Calculated properties

With r2SCAN meta-GGA, we obtain for S replacing Si at the (112)[1-10] STGB in C11b WSi2 (lowest-energy site, one solute atom per 0.82 nm²) a shortest S-Si distance from the solute of 2.24 Å, a shortest S-W distance from the solute of 2.46 Å, a Bader charge of the S solute of -1.21 e and a Voronoi volume of the S solute of 16.2 Å³.